Calculated properties

## YAl3N4 (space group Cm), C at an interstitial site, chemically ordered alloy
DD-RSH-CAM results
remark: a lower state may be missing; this method missed its lab check on levels
E_ZPL (hole capture, initial charge +1): 2.13 eV
dFC (hole capture, initial charge state +1): 0.99 eV
luminescence band maximum for radiative capture of a hole by the defect with charge +1: 1.14 eV
photoluminescence linewidth at room temperature for recombination of a valence-band hole with the defect in charge state +1: 0.88 eV